Calculated properties

Task: estimate the DFT (r2SCAN) result for Cu2Si2PBi3 (C2).
Answer: average first-shell bond length around the Si site 2.261 Å

Q: What does DFT (r2SCAN) give for Mo$_3$TiSi$_8$ (Pm, monoclinic)?
A: The average first-shell bond length around the Si site is 2.595 Å.

Q: What does DFT (r2SCAN) give for MgCa$_3$Si$_6$ (Pm, monoclinic)?
A: The average first-shell bond length around the Si site is 2.420 Å.